According to binary-encounter-Bethe (BEB) theory on G0W0 levels//ωB97X-D3(BJ), gaseous Zn(SH) (name: (sulfanyl)zinc) (remark: not checked against measurements) has a total electron ionization cross section at 70 eV of 7.93 Å², a total electron ionization cross section at 100 eV of 7.55 Å², a total electron ionization cross section at 200 eV of 6.05 Å², a total electron ionization cross section at 500 eV of 3.78 Å² and a total electron ionization cross section at 1000 eV of 2.40 Å². According to binary-encounter-Bethe (BEB) theory on G0W0 levels//ωB97X-D3(BJ), gaseous Ru(O2CH)3 (name: tris(formato)ruthenium) (remark: not checked against measurements) has a total electron ionization cross section at 70 eV of 20.3 Å², a total electron ionization cross section at 100 eV of 20.8 Å², a total electron ionization cross section at 200 eV of 17.8 Å², a total electron ionization cross section at 500 eV of 11.1 Å² and a total electron ionization cross section at 1000 eV of 6.92 Å². According to binary-encounter-Bethe (BEB) theory on G0W0 levels//ωB97X-D3(BJ), gaseous Ni(CO)3(PF3) (name: tricarbonyl(trifluorophosphine)nickel) (remark: not checked against measurements) has a total electron ionization cross section at 70 eV of 17.3 Å², a total electron ionization cross section at 100 eV of 18.3 Å², a total electron ionization cross section at 200 eV of 16.7 Å², a total electron ionization cross section at 500 eV of 11.1 Å² and a total electron ionization cross section at 1000 eV of 7.12 Å². According to binary-encounter-Bethe (BEB) theory on G0W0 levels//ωB97X-D3(BJ), gaseous Mn(OH)(acac) (name: (acetylacetonato)(hydroxo)manganese) (remark: not checked against measurements) has a total electron ionization cross section at 70 eV of 21.0 Å², a total electron ionization cross section at 100 eV of 21.1 Å², a total electron ionization cross section at 200 eV of 17.7 Å², a total electron ionization cross section at 500 eV of 11.0 Å² and a total electron ionization cross section at 1000 eV of 6.79 Å². At the binary-encounter-Bethe (BEB) theory on G0W0 levels//ωB97X-D3(BJ) level, gaseous SiH2(OH) (name: dihydrido(hydroxo)silicon) (remark: not checked against measurements) shows a total electron ionization cross section at 70 eV of 6.09 Å², a total electron ionization cross section at 100 eV of 5.88 Å², a total electron ionization cross section at 200 eV of 4.63 Å², a total electron ionization cross section at 500 eV of 2.70 Å² and a total electron ionization cross section at 1000 eV of 1.63 Å². According to binary-encounter-Bethe (BEB) theory on G0W0 levels//ωB97X-D3(BJ), gaseous Hf(CH2Ph)Cl3 (name: (benzyl)trichlorohafnium) (remark: not checked against measurements) has a total electron ionization cross section at 70 eV of 31.0 Å², a total electron ionization cross section at 100 eV of 29.8 Å², a total electron ionization cross section at 200 eV of 23.2 Å², a total electron ionization cross section at 500 eV of 13.4 Å² and a total electron ionization cross section at 1000 eV of 8.08 Å². According to binary-encounter-Bethe (BEB) theory on G0W0 levels//ωB97X-D3(BJ), gaseous Pt(C2Me2)(CO)2 (name: (2-butyne)dicarbonylplatinum) (remark: not checked against measurements) has a total electron ionization cross section at 70 eV of 23.5 Å², a total electron ionization cross section at 100 eV of 23.1 Å², a total electron ionization cross section at 200 eV of 18.7 Å², a total electron ionization cross section at 500 eV of 11.2 Å² and a total electron ionization cross section at 1000 eV of 6.84 Å². At the binary-encounter-Bethe (BEB) theory on G0W0 levels//ωB97X-D3(BJ) level, gaseous SnCl3(StBu) (name: (tert-butanethiolato)trichlorotin) (remark: not checked against measurements) shows a total electron ionization cross section at 70 eV of 28.7 Å², a total electron ionization cross section at 100 eV of 27.3 Å², a total electron ionization cross section at 200 eV of 21.0 Å², a total electron ionization cross section at 500 eV of 12.0 Å² and a total electron ionization cross section at 1000 eV of 7.16 Å². According to binary-encounter-Bethe (BEB) theory on G0W0 levels//ωB97X-D3(BJ), gaseous LuMe3 (name: trimethyllutetium) (remark: not checked against measurements) has a total electron ionization cross section at 70 eV of 15.7 Å², a total electron ionization cross section at 100 eV of 15.2 Å², a total electron ionization cross section at 200 eV of 12.3 Å², a total electron ionization cross section at 500 eV of 7.63 Å² and a total electron ionization cross section at 1000 eV of 4.90 Å². At the binary-encounter-Bethe (BEB) theory on G0W0 levels//ωB97X-D3(BJ) level, gaseous YCp2(SH) (name: bis(cyclopentadienyl)(sulfanyl)yttrium) (remark: not checked against measurements) shows a total electron ionization cross section at 70 eV of 33.3 Å², a total electron ionization cross section at 100 eV of 31.8 Å², a total electron ionization cross section at 200 eV of 24.6 Å², a total electron ionization cross section at 500 eV of 14.2 Å² and a total electron ionization cross section at 1000 eV of 8.55 Å². According to binary-encounter-Bethe (BEB) theory on G0W0 levels//ωB97X-D3(BJ), gaseous Me2C=CH2 (name: isobutene) (remark: not checked against measurements) has a total electron ionization cross section at 70 eV of 11.2 Å², a total electron ionization cross section at 100 eV of 10.8 Å², a total electron ionization cross section at 200 eV of 8.50 Å², a total electron ionization cross section at 500 eV of 4.94 Å² and a total electron ionization cross section at 1000 eV of 2.98 Å².